First-principles data

Task: estimate the r²SCAN result for an O atom (bonded to 2 In and 2 Zn; 3.75 Å from the defect) at an O vacancy (charge +2; the missing O was bonded to 1 In, 1 Ga and 1 Zn; nearest metals In at 2.6 Å, Zn at 2.9 Å and Zn at 3.4 Å) in amorphous InGaZnO4 of low density (5.24 g/cm³) (remark: such values missed their lab check; a learned potential made the glass; includes a lasting rearrangement of the glass).
Answer: ¹⁷O QCC (C_Q) 3.25 MHz and EFG tensor asymmetry 0.55

Task: estimate the r²SCAN result for an O atom (bonded to 2 In and 2 Ga; 2.55 Å from the defect) at an O vacancy holding one H (charge -1; as H on metal; the missing O was bonded to 1 In and 3 Ga; nearest metals Ga at 1.5 Å, Ga at 2.1 Å, Ga at 2.1 Å, In at 2.3 Å and In at 3.5 Å) in amorphous In-Ga-O with In:Ga = 1:5 (remark: such values missed their lab check; a learned potential made the glass; metals trap two of the electrons, and in HSE06 such forms are almost never as stable as charge +1).
Answer: ¹⁷O QCC (C_Q) -2.46 MHz and EFG tensor asymmetry 0.23

Task: estimate the LAK on r2SCAN geometries result for an O atom (bonded to 1 Ga and 2 Zn; 3.73 Å from the defect) at an O vacancy holding two H (charge +2; as one H on metal and a hydroxyl; the missing O was bonded to 3 In and 1 Zn; nearest metals Zn at 1.9 Å, In at 2.0 Å, In at 2.3 Å, In at 2.9 Å and Zn at 3.7 Å) in amorphous phase of In-Ga-Zn-O with 1:1:2 cation stoichiometry (remark: such values missed their lab check; a learned potential made the glass; the sign means little, as η is near 1).
Answer: ¹⁷O QCC (C_Q) 4.22 MHz

Q: What does r²SCAN give for an O atom (bonded to 3 In and 1 Ga; 3.34 Å from the defect) at interstitial H (charge +1; as a hydroxyl; nearest metals Ga at 2.5 Å, Ga at 2.6 Å, In at 2.7 Å, In at 3.0 Å and In at 3.0 Å) in amorphous In-Ga-O with In:Ga = 1:1 (remark: such values missed their lab check; a learned potential made the glass)?
A: The ¹⁷O QCC (C_Q) is 2.61 MHz and the EFG tensor asymmetry is 0.77.

Q: What does HSE06 on r2SCAN geometries give for an O atom (bonded to 2 Ga and 1 Zn at 1.83 to 2.21 Å) in amorphous phase of In-Ga-Zn-O with 1:3:2 cation stoichiometry (quenched, defect-free, sample ID 2) (remark: such values missed their lab check; a learned potential made the glass)?
A: The ¹⁷O QCC (C_Q) is 4.60 MHz.